Computed values

Formula; Case; Functional; Remark; Reaction energy (each species adsorbed separately) [eV]
the reaction H2* → 2 H* on Ru(0001) precovered with 1.9 dmbd per nm²; 1.59 nm² cell, dmbd: 2,3-dimethylbutadiene; rev-vdW-DF2; "not checked against measurements; an adsorbed state may be short-lived"; -0.78
reaction of adsorbed Mo(CH2CHCH2) with adsorbed O to give adsorbed Mo and adsorbed CH2CH(CH2)O on the (110) surface of molybdenum; -; optB88-vdW//rev-vdW-DF2; this method puts whole depositions too far uphill; 1.75